Calculated properties

## Mg<sub>2</sub>Hf<sub>2</sub>Rh<sub>3</sub> intermetallic in R-3m
DFT-r2SCAN results
modulus of rigidity (G): 47.2 GPa
elastic modulus (E): 125 GPa
Poisson's ratio ν: 0.32
crystal density: 9.36 g/cm³
inverse volume compressibility: 113 GPa
universal elastic anisotropy (A<sub>U</sub>): 0.83

## Tb6Ni2Ga in Immm
DFT-r2SCAN results
modulus of rigidity (G): 23.5 GPa
elastic modulus (E): 62.3 GPa
Poisson's ratio ν: 0.33
crystal density: 8.57 g/cm³
inverse volume compressibility: 59.6 GPa
universal elastic anisotropy (A<sub>U</sub>): 0.13

## cobalt nickel germanide CoNiGe in Pnma
DFT-r2SCAN results
modulus of rigidity (G): 73.0 GPa
elastic modulus (E): 193 GPa
Poisson's ratio ν: 0.32
crystal density: 9.17 g/cm³
inverse volume compressibility: 182 GPa
universal elastic anisotropy (A<sub>U</sub>): 0.14

## Pd<sub>6</sub>Cu<sub>5</sub>Ga intermetallic in Cmmm
DFT-r2SCAN results
modulus of rigidity (G): 56.3 GPa
elastic modulus (E): 152 GPa
Poisson's ratio ν: 0.35
crystal density: 10.6 g/cm³
inverse volume compressibility: 174 GPa
universal elastic anisotropy (A<sub>U</sub>): 3.0